Simulation summary

SevenNet-0 (machine-learned potential) predicts that CoNiSi4 in No. 227 has an energy relative to the ordered R-3m structure of -0.138 meV atom⁻¹.

LDA predicts that In2CO in P4/mmm (remark: doubtful: it includes the strain energy of another functional's geometry) has an energy relative to the ordered R-3m structure of -64.80 meV atom⁻¹.

RPBE gives tetrataenite (NiFe) (remark: doubtful: it includes the strain energy of another functional's geometry) an energy relative to the ordered R-3m structure of -78.91 meV atom⁻¹.

GGA-PBE predicts that PtPd in No. 74 has an energy relative to the ordered R-3m structure of 4.838 meV atom⁻¹.

SCAN predicts that AgIn in C2/m (remark: doubtful: it includes the strain energy of another functional's geometry) has an energy relative to the ordered R-3m structure of -10.84 meV atom⁻¹.

GGA-PBEsol gives FeNiO2 in Fd-3m (remark: not the ground state; doubtful: it includes the strain energy of another functional's geometry) an energy relative to the ordered R-3m structure of 6.364 meV atom⁻¹.

MACE-MPA-0 (machine-learned potential) gives CaMg in No. 166 (C2/m ordered phase) an energy relative to the ordered R-3m structure of 0.004 meV atom⁻¹.

LDA gives ordered Sr0.5Ca0.5F2 in No. 123 an energy relative to the ordered R-3m structure of 0.923 meV atom⁻¹.

LDA predicts that ScGaN2 in Fd-3m (remark: doubtful: it includes the strain energy of another functional's geometry) has an energy relative to the ordered R-3m structure of 7.403 meV atom⁻¹.

SevenNet-l3i5 (machine-learned potential) gives ordered Mg0.5Zn0.5O in No. 74 an energy relative to the ordered R-3m structure of 0.210 meV atom⁻¹.

PET-OMat-S (machine-learned potential) predicts that LiSbTe2 in No. 123 has an energy relative to the ordered R-3m structure of 53.54 meV atom⁻¹.

GGA-PBEsol gives Nb2CN in No. 123 (remark: doubtful) an energy relative to the ordered R-3m structure of 27.09 meV atom⁻¹.

revPBE gives FeCoSi4 in No. 227 (remark: doubtful: it includes the strain energy of another functional's geometry) an energy relative to the ordered R-3m structure of 0.376 meV atom⁻¹.

TPSS predicts that ordered TlCl0.5Br0.5 in No. 74 (remark: doubtful: it includes the strain energy of another functional's geometry) has an energy relative to the ordered R-3m structure of 2.972 meV atom⁻¹.

MACE-MPA-0 (machine-learned potential) predicts that WRu in P4/mmm has an energy relative to the ordered R-3m structure of -114.9 meV atom⁻¹.

MACE-MPA-0 (machine-learned potential) gives CoNi in No. 227 an energy relative to the ordered R-3m structure of -1.206 meV atom⁻¹.

GGA-PBE predicts that NaSnS2 in No. 74 (remark: doubtful: it includes the strain energy of another functional's geometry) has an energy relative to the ordered R-3m structure of -1.568 meV atom⁻¹.

PET-OMAD-S (machine-learned potential) gives MgAl in Fd-3m an energy relative to the ordered R-3m structure of 1.709 meV atom⁻¹.

MACE-MPA-0 (machine-learned potential) gives LiGaO2 (lithium gallate) in No. 74 an energy relative to the ordered R-3m structure of 95.23 meV atom⁻¹.

PET-OMAD-S (machine-learned potential) predicts that PtAu in Imma has an energy relative to the ordered R-3m structure of 19.89 meV atom⁻¹.

MS2 predicts that PbCdTe2 in Fd-3m (remark: doubtful: it includes the strain energy of another functional's geometry) has an energy relative to the ordered R-3m structure of -2.550 meV atom⁻¹.

GGA-PBE predicts that TiNbC2 in P4/mmm (remark: doubtful: it includes the strain energy of another functional's geometry) has an energy relative to the ordered R-3m structure of 0.049 meV atom⁻¹.

r²SCAN+rVV10 predicts that CoFe in Imma (remark: doubtful: it includes the strain energy of another functional's geometry) has an energy relative to the ordered R-3m structure of -3.661 meV atom⁻¹.

SevenNet-0 (machine-learned potential) gives Zr2CO in P4/mmm an energy relative to the ordered R-3m structure of 101.5 meV atom⁻¹.